Simulation summary

Task: estimate the r2SCAN+rVV10 result for MgSn2As2 (space group R-3m).
Answer: modulus of rigidity (G) 32.9 GPa, elastic modulus (E) 82.4 GPa, ν 0.25, mass per unit volume 5.76 g/cm^3, K 54.6 GPa and universal anisotropy 0.42

Q: What does r2SCAN+rVV10 give for IrTe6Br3 (space group R-3c)?
A: The 5d orbital population per Ir atom (occupied states) is 8.1, the centre of gravity of the occupied Ir 5d states with respect to the top of the valence band is -2.45 eV, the 5s orbital population per Te atom (occupied states) is 1.9, the centre of gravity of the occupied Te 5s states with respect to the top of the valence band is -10.96 eV, the 5p orbital population per Te atom (occupied states) is 3.8 and the centre of gravity of the occupied Te 5p states with respect to the top of the valence band is -2.95 eV.

Task: estimate the r2SCAN result for Lu2ReC2 (space group Pnma).
Answer: unscreened free-electron (Drude) plasma energy 2.85 eV, lowest principal unscreened plasma frequency 2.48 eV, energy of the lowest plasmon mode 17.89 eV, fraction of incident sunlight absorbed by an opaque specimen 54 %, visible transmittance T_vis at a film thickness of 10 nm 30 % and spectral width of the indefinite-permittivity range 0.00 eV

Task: estimate the r2SCAN result for Hf3GaN (space group Cmcm).
Answer: C11 293 GPa, C12 128 GPa, C13 113 GPa, C22 243 GPa, C23 103 GPa and C33 317 GPa

Task: estimate the r2SCAN result for RhCuAl2 (space group Cmme) (remark: metallic, and in good metals electrons carry most of the heat).
Answer: B/G 1.71, longitudinal sound velocity 6.69 km/s, transverse acoustic velocity 3.84 km/s, average speed of sound 4.26 km/s, Debye characteristic temperature 537 K and κ_ph,min 1.4 W/m·K

Task: estimate the r2SCAN result for La3In4Ge (space group I4/mcm).
Answer: ρλ product along the least favorable axis 31.5 ×10⁻¹⁶ Ω m²

Q: What does r2SCAN+rVV10 give for Cs4CePm3S8 (space group R-3m)?
A: The in-plane (ab) electron effective mass is 0.53 m_e and the electron m* (∥ c) is 0.63 m_e.

Task: estimate the r2SCAN result for Ra4SrH10 (space group R-3m).
Answer: Sr–H nearest-neighbor distance 2.51 Å and Ra–H nearest-neighbor distance 2.80 Å

Q: What does r2SCAN+rVV10 give for HfTaSe4 (space group P2/m)?
A: The real relative permittivity (n² − k²) at 633 nm is 1.2 and the imaginary part of the relative permittivity at 633 nm is 11.

Q: What does r2SCAN give for DyRu2Si2 (space group I4/mmm)?
A: The ρλ product along the least favorable axis is 16.2 ×10⁻¹⁶ Ω m².

Task: estimate the HSE06 result for Sc5SiTe4 (space group I4/m).
Answer: largest sphere-integrated Sc moment magnitude 0.12 μ_B

Task: estimate the r2SCAN+rVV10 result for Ba2NiCu2 (space group R-3m).
Answer: volume 27.8 Å³/atom

Q: What does r2SCAN give for NaPdH2 (space group P4/mmm)?
A: The average Bader charge of Na is 0.83 e, the average Bader charge of Pd is -0.22 e and the average Bader charge of H is -0.31 e.

Q: What does r2SCAN+rVV10 give for NaPbNpBr6 (space group P-31c)?
A: The energy above the convex hull is 55 meV/atom, the atomisation energy per atom is 3.57 eV/atom, the mass per unit volume is 5.11 g/cm^3 and the energy of formation including the spin-orbit interaction is -1.506 eV/atom.

Task: estimate the r2SCAN result for Sc2Pd5Ag (space group Pbam).
Answer: unscreened plasma frequency 4.04 eV, root-mean-square Fermi velocity 6.75 ×10⁵ m/s, ρ_0λ product 21.6 ×10⁻¹⁶ Ω m², ħω_p,min 3.73 eV, maximum Drude plasma frequency 4.19 eV and ρλ along the most favorable axis 20.6 ×10⁻¹⁶ Ω m²

Q: What does r2SCAN give for ZrTa4Nb (space group P-3m1)?
A: The spectral width of the indefinite-permittivity range is 0.00 eV and the average interband ε₂ between 800 and 2500 nm is 22.